DFT results

| crystal | symmetry | functional | G [GPa] | E [GPa] |
|---|---|---|---|---|
| trigonal tungsten oxide WO3 | P-3, No. 147 | DFT (r2SCAN) | 26 | 69 |
| monoclinic Cs2GeSe3 | C2/m, No. 12 | r2SCAN+rVV10 | 7 | 17 |